Calculated properties

## In on W's site in amorphous WSi2, mean over sites
RPBE on r²SCAN geometries results
remark: not checked against measurements; a learned potential made the glass; some hops differ from the host atom's; only 1 site gave a value; sites were chosen for an easy hop of the host's atom
vacancy-mechanism activation energy referenced to W self-diffusion, ΔE_m − E_b with E_b positive for attraction: -2.23 eV

## TiN in Fm-3m, (223)-oriented surface, unreconstructed Ti-ended (111) vicinal, 2nd-lowest-energy edge termination (PBEsol, midway μ), minimum coordination 3 on Ti, off-stoichiometry of +0.33 N per step period relative to bulk and terraces
RPBE on rescaled PBEsol geometries results
remark: not checked against measurements
workfunction: 4.0 eV
experimental value: TiN (Fm-3m): work function = 3.74 eV (approximate value)